Calculated properties

crystal & symmetry & case & functional & remark & result \\
\hline
Ag$_{2}$CdSnSe$_{2}$S$_{2}$ & C2 & Ni interstitial defect & r2SCAN+rVV10, against HSE06's band edges & - & defect's donor level, below the conduction-band bottom 0.18 eV; defect's deepest level, from the nearer band edge 0.24 eV \\
β-magnesium molybdate & C2/m & Mo-on-Mg antisite defect & r2SCAN, against HSE06's band edges & - & defect's donor level, below the conduction-band bottom 1.00 eV; defect's acceptor level, above the valence-band top 4.76 eV; defect's deepest level, from the nearer band edge 2.22 eV \\
orthorhombic antiperovskite Ca$_{3}$GeO & Pnma & Cl substitutional on O & a hydrogen-like model (on r2SCAN's band mass) & a hydrogen-like estimate & defect's donor level, below the conduction-band bottom 0.00 eV; defect's deepest level, from the nearer band edge 0.00 eV \\
Ag2BeSiS4 & I-4 & interstitial C & r2SCAN, against HSE06's band edges & - & defect's donor level, below the conduction-band bottom 2.50 eV; defect's acceptor level, above the valence-band top 2.26 eV; defect's deepest level, from the nearer band edge 1.13 eV \\
Ba$_{2}$Cu$_{2}$S$_{3}$ & C2/m & Co interstitial defect & r2SCAN+rVV10, against HSE06's band edges & - & defect's donor level, below the conduction-band bottom 0.58 eV; defect's acceptor level, above the valence-band top 0.93 eV; defect's deepest level, from the nearer band edge 0.58 eV \\
MgHg$_{2}$S$_{3}$ & Imm2 & Cl substitutional on S & a hydrogen-like model (on r2SCAN+rVV10's band mass) & a hydrogen-like estimate & defect's donor level, below the conduction-band bottom 0.01 eV; defect's deepest level, from the nearer band edge 0.01 eV \\
InAlP$_{2}$ & P-4m2 & Pt substitutional on In & r2SCAN, against HSE06's band edges & - & defect's donor level, below the conduction-band bottom 1.71 eV; defect's acceptor level, above the valence-band top 1.13 eV; defect's deepest level, from the nearer band edge 1.13 eV \\
TiSnO$_{4}$ & Cmmm & Pd substitutional on Ti & r2SCAN, against HSE06's band edges & - & defect's donor level, below the conduction-band bottom 2.79 eV; defect's acceptor level, above the valence-band top 2.43 eV; defect's deepest level, from the nearer band edge 0.98 eV \\
MgHgZn$_{2}$S$_{4}$ & I-42m & Cu interstitial defect & r2SCAN, against HSE06's band edges & - & defect's donor level, below the conduction-band bottom 0.37 eV; defect's deepest level, from the nearer band edge 0.37 eV \\
La$_{3}$Sc$_{5}$O$_{12}$ & Ia-3d & vanadium substitutional on Sc & r2SCAN, against HSE06's band edges & - & defect's donor level, below the conduction-band bottom 1.44 eV; defect's deepest level, from the nearer band edge 2.06 eV; defect's acceptor level, above the valence-band top 4.96 eV \\
Y$_{4}$C$_{7}$ & P2$_{1}$/c & Na interstitial defect & a hydrogen-like model (on r2SCAN's band mass) & a hydrogen-like estimate & defect's donor level, below the conduction-band bottom 0.00 eV; defect's deepest level, from the nearer band edge 0.00 eV \\
2H-SiC & P63mc & V on Si's site & r2SCAN, against HSE06's band edges & - & defect's donor level, below the conduction-band bottom 1.76 eV; depth of V's deepest level 1.40 eV; defect's acceptor level, above the valence-band top 2.10 eV \\
Sc2TiO5 & Cmc21 & Cr on Ti's site & r2SCAN, against HSE06's band edges & - & defect's donor level, below the conduction-band bottom 3.28 eV; defect's acceptor level, above the valence-band top 2.55 eV; defect's deepest level, from the nearer band edge 2.43 eV \\
olivine-type Er$_{2}$ZnS$_{4}$ & - & Si substitutional on S & r2SCAN, against HSE06's band edges & 4f levels left out & defect's donor level, below the conduction-band bottom 1.65 eV; defect's acceptor level, above the valence-band top 2.23 eV \\
Te$_{3}$SeO$_{8}$ & P-1 & Co substitutional on Se & r2SCAN+rVV10, against HSE06's band edges & - & defect's donor level, below the conduction-band bottom 2.93 eV; defect's acceptor level, above the valence-band top 1.03 eV; defect's deepest level, from the nearer band edge 1.95 eV \\
perovskite calcium metastannate & - & F interstitial defect & r2SCAN, against HSE06's band edges & - & defect's donor level, below the conduction-band bottom 1.90 eV; defect's deepest level, from the nearer band edge 1.90 eV; defect's acceptor level, above the valence-band top 2.29 eV \\
Hg3CdTe4 & P-43m & interstitial Cl & a hydrogen-like model (on r2SCAN+rVV10's band mass) & a hydrogen-like estimate & defect's donor level, below the conduction-band bottom 0.00 eV; defect's deepest level, from the nearer band edge 0.00 eV \\
β-dimagnesium silicate & - & Sb substitutional on Si & r2SCAN, against HSE06's band edges & - & defect's donor level, below the conduction-band bottom 3.30 eV; defect's acceptor level, above the valence-band top 4.12 eV; defect's deepest level, from the nearer band edge 3.30 eV \\
C$_{5}$H$_{4}$O$_{2}$N$_{4}$ & P-1 & Rh substitutional on N & r2SCAN+rVV10, against HSE06's band edges & - & defect's donor level, below the conduction-band bottom 2.57 eV; defect's acceptor level, above the valence-band top 2.52 eV; defect's deepest level, from the nearer band edge 0.64 eV \\
Lu2Mo4O15 & P21/c & interstitial Au & r2SCAN, against HSE06's band edges & - & defect's donor level, below the conduction-band bottom 0.95 eV; defect's deepest level, from the nearer band edge 1.38 eV; defect's acceptor level, above the valence-band top 3.82 eV \\
ZrSn$_{2}$O$_{6}$ & P-31m & Na interstitial defect & r2SCAN, against HSE06's band edges & - & defect's donor level, below the conduction-band bottom 0.72 eV; defect's acceptor level, above the valence-band top 4.33 eV; defect's deepest level, from the nearer band edge 0.72 eV \\
Hf3GeO8 & I-42m & interstitial Fe & r2SCAN, against HSE06's band edges & - & defect's donor level, below the conduction-band bottom 2.07 eV; defect's acceptor level, above the valence-band top 4.71 eV; defect's deepest level, from the nearer band edge 2.65 eV \\
silver indium disulfide & Pna2$_{1}$ & O interstitial defect & r2SCAN, against HSE06's band edges & - & defect's donor level, below the conduction-band bottom 1.17 eV; defect's acceptor level, above the valence-band top 1.41 eV; defect's deepest level, from the nearer band edge 0.43 eV \\
MgTe & F-43m & As on Te's site & r2SCAN+rVV10, against HSE06's band edges & - & defect's donor level, below the conduction-band bottom 3.03 eV; defect's acceptor level, above the valence-band top 0.84 eV; defect's deepest level, from the nearer band edge 0.84 eV \\